With DFT (r2SCAN), we obtain for Ba2Pt6CuSi (R-3m) a volume of 20.8 Å³ per atom.
Calculations on ZnNiPdO₄ (Imma, orthorhombic) with hybrid DFT (HSE06) yield a calculated least direct gap of 1.25 eV.
With DFT (r2SCAN), we obtain for Er2CoGe2 (C2/m) a mean Bader basin volume (Er) of 16.3 Å³, a mean Bader basin volume (Co) of 16.6 Å³ and a mean Bader basin volume (Ge) of 23.0 Å³.
Calculations on Na₂Hg(HF₂)F₄ (Pnnm, orthorhombic) with DFT (r2SCAN) yield a quadrupole coupling size (H) of 0.046 MHz and a highest NQR line (H) of 0.035 MHz.
Calculations on SrAuBi (P6₃/mmc, hexagonal) with r²SCAN+rVV10 yield a resistivity times mean free path along worst axis of 670 ×10⁻¹⁶ Ω m².
Calculations on Fe₃RuIr₄ (Pmma, orthorhombic) with DFT (r2SCAN) yield a volume of 13.4 Å³ per atom.
With DFT (r2SCAN), we obtain for Hf₃Ru (Immm, orthorhombic) an energy of formation of -0.37 eV per atom.
With DFT (r2SCAN), we obtain for ScTa2Ru2 (Cmcm) a colour CIELAB (L*) of 80, a colour CIELAB (a*) of 0.00, a colour CIELAB (b*) of -2 and a colour CIELAB (C*) of 2.
Calculations on BaYCuS₃ (Cmcm, orthorhombic) with DFT (r2SCAN) yield an elastic constant (C11) of 126 GPa, an elastic constant (C12) of 38.6 GPa, an elastic constant (C13) of 24.3 GPa, an elastic constant (C22) of 88.0 GPa, an elastic constant (C23) of 33.5 GPa and an elastic constant (C33) of 122 GPa.
With DFT (r2SCAN), we obtain for Pd₄PtAgAu₂ (P4/mmm, tetragonal) a mean Bader charge (Pd) of 0.05 e, a mean Bader charge (Pt) of -0.14 e, a mean Bader charge (Ag) of 0.23 e and a mean Bader charge (Au) of -0.14 e.
With r²SCAN+rVV10, we obtain for AgMn₂GeTe₄ (I-42m, tetragonal) a mean Bader charge (Ag) of 0.15 e, a mean Bader charge (Mn) of 0.94 e, a mean Bader charge (Ge) of 0.46 e and a mean Bader charge (Te) of -0.62 e.
Calculations on Sr₃AcFe₂O₈ (Amm2, orthorhombic) with r²SCAN+U yield a hole mass (along b) of 0.77 m_e, a hole mass (along a) of 0.95 m_e and a hole mass (along c) of 2.9 m_e.